Q: What does r2SCAN give for Ba3In2PuO9 (barium indium plutonium oxide) (space group P-3m1)?
A: The density of states effective mass for electrons is 13 m_e, the effective DOS N_c (T = 300 K) is 1.2e+21 cm^-3, the splitting between the lowest CB and the next like-spin CB is 0.00 eV, the hole effective mass is 17 m_e, the hole density-of-states effective mass is 11 m_e and the N_V (300 K) is 8.7e+20 cm^-3.

Task: estimate the r²SCAN+rVV10 shifted to the HSE06 gap result for C18H20N4O6 (space group P-1).
Answer: RI (long-wavelength limit) 1.75, electronic dielectric constant 3.08, n(589 nm) 1.80, long-wavelength birefringence 0.434, birefringence (λ = 589 nm) 0.490 and V_d 22

Task: estimate the r2SCAN result for cubic Laves phase Rh2Sr.
Answer: per-atom electron population of the occupied Rh(4d) states 8.5 and occupied Rh 4d band center relative to the Fermi level -1.99 eV

Task: estimate the r²SCAN+U shifted to the HSE06 gap result for Ba3U2NpO9 (barium uranium neptunium oxide) (space group C2/m).
Answer: refractive index at 589 nm in a direction 44° from the a axis 2.13, refractive index n for 589 nm light polarised at 43° to the c axis 2.22 and b-axis refractive index at 589 nm 2.23